DFT results

HgGa₂S₂Se₂ [C2, no. 5] by r²SCAN -> average electron effective mass 0.17 m_e
GaY₂ScN₄ [Cm, no. 8] by GGA-PBEsol -> average electron effective mass 0.30 m_e
NaBiSeTe [R3m, no. 160] by mBEEF -> average electron effective mass 0.18 m_e
Cd₂SnSSe₂ [P3m1, no. 156] by GGA-PBEsol -> average electron effective mass 0.64 m_e
PbZnSSe [P6₃mc, no. 186] by AK13 -> average electron effective mass 1.45 m_e
Mg₂CdZnTe₄ [Amm2, no. 38] by r2SCAN+D3(BJ) -> average electron effective mass 0.17 m_e
MgHgBe₂Te₄ [P3m1, no. 156] by rMGGAC -> average electron effective mass 0.55 m_e
Ag₃VS₂Se₂ [Cmm2, no. 35] by HSE (remark: doubtful) -> average electron effective mass 2.15 m_e
Sn₂Ge₂SSe₃ [Pm, no. 6] by r2SCAN+rVV10 (remark: doubtful) -> average electron effective mass 0.37 m_e
HgTlInSnI₄ [Cm, no. 8] by OFR2 -> average electron effective mass 0.30 m_e
CaCu₂SiO₄ [I4̄2m, no. 121] by optB88-vdW -> average electron effective mass 0.41 m_e
HfPtSi [F4̄3m, no. 216] by GGA-PBEsol -> average electron effective mass 1.05 m_e
NaAgC₂ [P4/mmm, no. 123] by r²SCAN -> average electron effective mass 0.36 m_e
half-Heusler HfIrSb [F-43m] by LAK -> average electron effective mass 0.19 m_e
Pb₄CdS₃Se₂ [I4mm, no. 107] by r²SCAN -> average electron effective mass 0.21 m_e
SrMg₂Zr₃N₆ [C2/m, no. 12] by mTASK (remark: doubtful) -> average electron effective mass 0.37 m_e
Sc₄Te₃SeS₃ [C2, no. 5] by GGA-PBEsol -> average electron effective mass 0.24 m_e
Cu2C4N2H4IBr [P1] by PBEsol+D3 (remark: doubtful) -> average electron effective mass 2.25 m_e
lithium gallium diselenide [I4̄2d, no. 122] by WC -> average electron effective mass 0.23 m_e
Ba₆BiSb₂Br₃ [C2/m, no. 12] by r²SCAN (remark: doubtful) -> average electron effective mass 0.43 m_e
Ga₃AlAsSb₃ [Pmm2, no. 25] by HSE -> average electron effective mass 0.13 m_e
SnHf₄O₉ [C2, no. 5] by GGA-PBEsol -> average electron effective mass 1.71 m_e
Sc2In3Ga3N8 [P3m1] by mBJ -> average electron effective mass 0.31 m_e
MgZnSiO₄ [Imma, no. 74] by r²SCAN -> average electron effective mass 0.35 m_e
Al2P2Se5S [Cm] by r2SCAN+D3(BJ) (remark: doubtful) -> average electron effective mass 0.39 m_e
Rb2TeS2F4 [C2/m] by r²SCAN -> average electron effective mass 1.21 m_e
PTaO₄ [Amm2, no. 38] by TASK -> average electron effective mass 1.69 m_e
Ca2CN2I2 [C2/m] by GGA-PBEsol -> average electron effective mass 0.75 m_e
Ca6Sn2O [Fm-3m] by vdW-DF-cx (remark: doubtful: the gap is so narrow that the bands may be inverted) -> average electron effective mass 0.09 m_e
Hg₃PI₃ [Pm, no. 6] by mTASK -> average electron effective mass 0.17 m_e
CsGeFBr2 [P21/m] by vdW-DF2 -> average electron effective mass 0.66 m_e
NaRbK₂OI₂ [I4mm, no. 107] by r²SCAN -> average electron effective mass 0.36 m_e